dissociation of adsorbed SiCH₃ into adsorbed CH₃ and Si on Mo(110) | harmonic transition-state theory on rev-vdW-DF2 (remark: this method missed its lab check on barriers) | log10(kf/s⁻¹) at 200 °C 0.0 | log10(kf/s⁻¹) at 300 °C 2.1 | log10(kf/s⁻¹) at 400 °C 3.6 | log10 of the reverse reaction rate per site in s⁻¹ at unit coverages and 300 °C 2.5
the reaction Al(N(CH3)2)2F* → Al(N(CH3)2)F* + N(CH3)2* on Al/Rh-terminated RhAl(110) | harmonic transition-state theory on RPBE//rev-vdW-DF2 | log10(kf/s⁻¹) at 200 °C 6.4 | log10(kf/s⁻¹) at 300 °C 7.7 | log10(kf/s⁻¹) at 400 °C 8.5 | log10 of the reverse reaction rate per site in s⁻¹ at unit coverages and 300 °C 8.8 | base-10 logarithm of the reactive sticking coefficient at 300 °C -2.1
dissociation of adsorbed CFO into adsorbed CO and F on Ru(0001) | harmonic transition-state theory on r²SCAN+rVV10//rev-vdW-DF2 (remark: the same calculation in rev-vdW-DF2 missed its lab check on barriers) | log10(kf/s⁻¹) at 200 °C 10.3 | log10(kf/s⁻¹) at 300 °C 10.7 | log10(kf/s⁻¹) at 400 °C 11.0 | log10 of the reverse reaction rate per site in s⁻¹ at unit coverages and 300 °C -0.6
reaction Cu(P(CH3)3)* → Cu* + P(CH3)3* on Al-terminated θ-CuAl2(001) precovered with 10.9 Al per nm², 1.46 nm² of surface per periodic cell | harmonic transition-state theory on optB88-vdW//rev-vdW-DF2 (remark: the same calculation in rev-vdW-DF2 missed its lab check on clean surfaces' barriers) | log10(kf/s⁻¹) at 200 °C 5.7 | log10(kf/s⁻¹) at 300 °C 7.0 | log10(kf/s⁻¹) at 400 °C 7.9 | log10 of the reverse reaction rate per site in s⁻¹ at unit coverages and 300 °C 7.6
hydrogen transfer from adsorbed CH₃CHC to the Si-terminated TiSi(210) surface (b < c < a setting) to form adsorbed CH₂CHC | harmonic transition-state theory on RPBE//rev-vdW-DF2 | log10(kf/s⁻¹) at 200 °C 6.5 | log10(kf/s⁻¹) at 300 °C 7.5 | log10(kf/s⁻¹) at 400 °C 8.2 | log10 of the reverse reaction rate per site in s⁻¹ at unit coverages and 300 °C 9.8
CoCl₂* + H* → CoCl* + HCl* step on the (110) surface of CoAl with mixed Al/Co termination | harmonic transition-state theory on optB88-vdW//rev-vdW-DF2 (remark: the same calculation in rev-vdW-DF2 missed its lab check on barriers; the program warned about an electronic state) | log10(kf/s⁻¹) at 200 °C, per site at unit coverages -7.9 | log10(kf/s⁻¹) at 300 °C, per site at unit coverages -4.0 | log10(kf/s⁻¹) at 400 °C, per site at unit coverages -1.3 | log10 of the reverse reaction rate per site in s⁻¹ at unit coverages and 300 °C 6.4
dissociation of adsorbed Mo(NH)F₄ into adsorbed MoNF₄ and H on Mo/N-terminated β-Mo₂N(001) | harmonic transition-state theory on optB88-vdW//rev-vdW-DF2 (remark: the same calculation in rev-vdW-DF2 missed its lab check on barriers) | log10(kf/s⁻¹) at 200 °C 0.5 | log10(kf/s⁻¹) at 300 °C 2.8 | log10(kf/s⁻¹) at 400 °C 4.4 | log10 of the reverse reaction rate per site in s⁻¹ at unit coverages and 300 °C 2.8
dissociation of adsorbed CHOH into adsorbed COH and H on Pt(111) | harmonic transition-state theory on optB88-vdW//rev-vdW-DF2 (remark: the same calculation in rev-vdW-DF2 missed its lab check on barriers) | log10(kf/s⁻¹) at 200 °C 7.7 | log10(kf/s⁻¹) at 300 °C 8.7 | log10(kf/s⁻¹) at 400 °C 9.3 | log10 of the reverse reaction rate per site in s⁻¹ at unit coverages and 300 °C 2.8
the reaction HCHO* → HCO* + H* on Mo/Si-terminated tetragonal MoSi2(110) | harmonic transition-state theory on r²SCAN+rVV10//rev-vdW-DF2 (remark: the same calculation in rev-vdW-DF2 missed its lab check on barriers) | log10(kf/s⁻¹) at 200 °C 7.6 | log10(kf/s⁻¹) at 300 °C 8.6 | log10(kf/s⁻¹) at 400 °C 9.4 | log10 of the reverse reaction rate per site in s⁻¹ at unit coverages and 300 °C 8.1 | base-10 logarithm of the reactive sticking coefficient at 300 °C 0.0
dissociation of adsorbed N(CH₃)₃ into adsorbed CH₃N(CH₂)CH₃ and H on Ni(111) | harmonic transition-state theory on optB88-vdW//rev-vdW-DF2 (remark: the same calculation in rev-vdW-DF2 missed its lab check on barriers) | log10(kf/s⁻¹) at 200 °C 4.5 | log10(kf/s⁻¹) at 300 °C 5.9 | log10(kf/s⁻¹) at 400 °C 7.0 | log10 of the reverse reaction rate per site in s⁻¹ at unit coverages and 300 °C 5.5 | base-10 logarithm of the reactive sticking coefficient at 300 °C -1.1
reaction Rh(C2H4)2(Cp)* + O* → Rh(cyclo[CCHCHCHCH])(C2H4)2* + OH* on Rh(111) | harmonic transition-state theory on RPBE//rev-vdW-DF2 | log10(kf/s⁻¹) at 200 °C, per site at unit coverages 1.3 | log10(kf/s⁻¹) at 300 °C, per site at unit coverages 3.4 | log10(kf/s⁻¹) at 400 °C, per site at unit coverages 4.9 | log10 of the reverse reaction rate per site in s⁻¹ at unit coverages and 300 °C -2.2
surface step HCl* + O* → OH* + Cl* over Si-terminated Mo₃Si(110) | harmonic transition-state theory on rev-vdW-DF2 (remark: this method missed its lab check on barriers; no saddle was found on the path) | log10(kf/s⁻¹) at 200 °C, per site at unit coverages 13.0 | log10(kf/s⁻¹) at 300 °C, per site at unit coverages 13.1 | log10(kf/s⁻¹) at 400 °C, per site at unit coverages 13.1 | log10 of the reverse reaction rate per site in s⁻¹ at unit coverages and 300 °C 6.0
reaction Ir(Me-amd)(CO)2* + O* → Ir(Me-amd)(CO)* + CO2* on Ir(111), Me-amd: N,N'-dimethylacetamidinate | harmonic transition-state theory on r²SCAN+rVV10//rev-vdW-DF2 (remark: the same calculation in rev-vdW-DF2 missed its lab check on barriers) | log10(kf/s⁻¹) at 200 °C, per site at unit coverages -4.3 | log10(kf/s⁻¹) at 300 °C, per site at unit coverages -1.5 | log10(kf/s⁻¹) at 400 °C, per site at unit coverages 0.5 | log10 of the reverse reaction rate per site in s⁻¹ at unit coverages and 300 °C 3.1
CH₂NH₂(ads) → CH₂NH(ads) + H(ads) on Al-terminated RuAl(100) | harmonic transition-state theory on rev-vdW-DF2 (remark: this method missed its lab check on barriers) | log10(kf/s⁻¹) at 200 °C 3.9 | log10(kf/s⁻¹) at 300 °C 5.5 | log10(kf/s⁻¹) at 400 °C 6.6 | log10 of the reverse reaction rate per site in s⁻¹ at unit coverages and 300 °C 7.0
the reaction SiClF2* → SiClF* + F* on Si-terminated Mo5Si3(110) | harmonic transition-state theory on optB88-vdW//rev-vdW-DF2 (remark: the same calculation in rev-vdW-DF2 missed its lab check on barriers) | log10(kf/s⁻¹) at 200 °C 6.5 | log10(kf/s⁻¹) at 300 °C 7.6 | log10(kf/s⁻¹) at 400 °C 8.4 | log10 of the reverse reaction rate per site in s⁻¹ at unit coverages and 300 °C 8.2
cyclo[CCHCHCHCH]* → CHCHCHCCH* on the Si-terminated (111) slab of NiSi₂ | harmonic transition-state theory on rev-vdW-DF2 (remark: this method missed its lab check on barriers) | log10(kf/s⁻¹) at 200 °C -7.0 | log10(kf/s⁻¹) at 300 °C -3.4 | log10(kf/s⁻¹) at 400 °C -0.9 | log10 of the reverse rate constant in s⁻¹ at 300 °C 2.8
surface reaction CH₂(ads) → CH(ads) + H(ads) on C49-TiSi₂(021) with Si termination (lattice parameters a < c < b) | harmonic transition-state theory on r²SCAN+rVV10//rev-vdW-DF2 (remark: the same calculation in rev-vdW-DF2 missed its lab check on barriers) | log10(kf/s⁻¹) at 200 °C 5.2 | log10(kf/s⁻¹) at 300 °C 6.6 | log10(kf/s⁻¹) at 400 °C 7.5 | log10 of the reverse reaction rate per site in s⁻¹ at unit coverages and 300 °C 1.8
the reaction cyclo[C(CH2CH3)CH2CH2CH2CH]* → cyclo[C(CH2CH3)CH2CH2CHCH]* + H* on Co(0001) | harmonic transition-state theory on rev-vdW-DF2 (remark: this method missed its lab check on barriers) | log10(kf/s⁻¹) at 200 °C 10.3 | log10(kf/s⁻¹) at 300 °C 10.8 | log10(kf/s⁻¹) at 400 °C 11.2 | log10 of the reverse reaction rate per site in s⁻¹ at unit coverages and 300 °C 8.4 | base-10 logarithm of the reactive sticking coefficient at 300 °C 0.0
HfNI* → HfN* + I* on the Hf/N-terminated HfN(100) surface | harmonic transition-state theory on optB88-vdW//rev-vdW-DF2 (remark: the same calculation in rev-vdW-DF2 missed its lab check on barriers; the program warned about an electronic state; the saddle has no imaginary mode on a rigid slab; the saddle is mainly another motion than the bond's breaking) | log10(kf/s⁻¹) at 200 °C 7.6 | log10(kf/s⁻¹) at 300 °C 8.5 | log10(kf/s⁻¹) at 400 °C 9.0 | log10 of the reverse reaction rate per site in s⁻¹ at unit coverages and 300 °C 10.9
elementary step HCHO* + * → HCO* + H* on tetragonal WSi₂(112) with Si termination | harmonic transition-state theory on optB88-vdW//rev-vdW-DF2 (remark: the same calculation in rev-vdW-DF2 missed its lab check on barriers) | log10(kf/s⁻¹) at 200 °C 1.7 | log10(kf/s⁻¹) at 300 °C 3.7 | log10(kf/s⁻¹) at 400 °C 5.1 | log10 of the reverse reaction rate per site in s⁻¹ at unit coverages and 300 °C 4.5 | base-10 logarithm of the reactive sticking coefficient at 300 °C 0.0
loss of one H atom from adsorbed Ni(CH₂CHCH₂) to the Ni/Si-terminated NiSi(111) surface, leaving Ni(CH₂CHCH)* and H* | harmonic transition-state theory on rev-vdW-DF2 (remark: this method missed its lab check on barriers; the barrier may be too low, as DFT didn't follow the whole path) | log10(kf/s⁻¹) at 200 °C 1.3 | log10(kf/s⁻¹) at 300 °C 3.3 | log10(kf/s⁻¹) at 400 °C 4.8 | log10 of the reverse reaction rate per site in s⁻¹ at unit coverages and 300 °C 1.6
CH₂C* → CH₂* + C* on N/Ti-terminated TiN(100) | harmonic transition-state theory on r²SCAN+rVV10//rev-vdW-DF2 (remark: the same calculation in rev-vdW-DF2 missed its lab check on barriers; the surface itself rearranges; only an estimate, as no saddle converged) | log10(kf/s⁻¹) at 200 °C -5.0 | log10(kf/s⁻¹) at 300 °C -1.6 | log10(kf/s⁻¹) at 400 °C 0.8 | log10 of the reverse reaction rate per site in s⁻¹ at unit coverages and 300 °C 13.1
SiClF₃(ads) → SiClF₂(ads) + F(ads) on Si-terminated CoSi₂(111) | harmonic transition-state theory on r²SCAN+rVV10//rev-vdW-DF2 (remark: the same calculation in rev-vdW-DF2 missed its lab check on barriers) | log10(kf/s⁻¹) at 200 °C 0.4 | log10(kf/s⁻¹) at 300 °C 2.4 | log10(kf/s⁻¹) at 400 °C 3.9 | log10 of the reverse reaction rate per site in s⁻¹ at unit coverages and 300 °C -2.2 | base-10 logarithm of the reactive sticking coefficient at 300 °C -11.0
reaction N₂H₄* + Cl* → NH₂NH* + HCl* on the W(110) surface | harmonic transition-state theory on RPBE//rev-vdW-DF2 | log10(kf/s⁻¹) at 200 °C, per site at unit coverages -0.9 | log10(kf/s⁻¹) at 300 °C, per site at unit coverages 1.6 | log10(kf/s⁻¹) at 400 °C, per site at unit coverages 3.4 | log10 of the reverse reaction rate per site in s⁻¹ at unit coverages and 300 °C 7.8